Computed values

Ga(010) on TiSi2(111) (C49 structure)
functional: r²SCAN+rVV10
work of separation: 1.71 J/m²
work of adhesion (at most twice the metal's surface energy): 1.71 J/m²
contact angle: 73 degrees
spacing: 1.67 Å

La2BiO2 (103) on Nb3Si2 (100)
functional: r²SCAN+rVV10
work of separation: 1.93 J/m²
shortest distance across: 1.93 Å
contact potential: 0.20 eV